fluorine-terminated m-HfO2(001) with a bridging F density of 7.6 nm⁻², Hf atom (bonded to 4 Cl, and to O and F of the surface) of intact adsorbed HfCl4, θ = 0.95 nm⁻²
functional: HSE06 ΔSCF on r2SCAN+rVV10 geometries
remark: not checked against measurements; one of several forms of this termination; the surface is metastable, as it has a lower form; less sure for a transition metal in a compound
Hf 4f7/2 chemical shift referenced to the hafnium atom bonded to 4 Cl in the free HfCl4 molecule: -1.19 eV

the reaction N(CH3)2* + HI* → HN(CH3)2* + I* on Mo(110)
functional: optB88-vdW//rev-vdW-DF2
remark: the same calculation in rev-vdW-DF2 missed its lab check; probably too high; no saddle, as the path falls straight to the products
barrier along the proposed path, relative to the separately adsorbed reactants: 0.63 eV